| Compound | Space group | Functional | Bandgap pressure coefficient α<sub>P</sub> [meV/GPa] | Theoretical band-gap deformation potential dE_g/d ln V [eV] | Theoretical logarithmic volume derivative of the minimum direct bandgap [eV] | d ln M/d ln V | Bulk modulus of elasticity [GPa] |
|---|---|---|---|---|---|---|---|
| MnCr<sub>3</sub>(PO<sub>4</sub>)<sub>6</sub> | #1 | r2SCAN+U | 26.1 | -1.72 | -1.77 | 0.73 | 65.8 |
| tavorite-type lithium cobalt fluorosulfate | - | r2SCAN+U | -15.3 | 0.98 | 0.89 | 0.01 | 64.0 |